First-principles data

r2SCAN+rVV10 run on hydroxylated wz-ZnO(0001) (5.6 μ-OH nm⁻²), surface Zn atom (bonded to 4 O; 1.3 Å below the adsorbate-free surface's top heavy atom; one of 4 alike) beside intact adsorbed HfCp(NMe2)3, 0.92 nm⁻² coverage (remark: the slab has an unscreened polarization field; partly dissociated, with a bond stretched by over 18%; a bond of the surface opens) finished: shortest Zn-O bond distance = 1.97 angstrom, largest bond length d(Zn–O) = 2.09 angstrom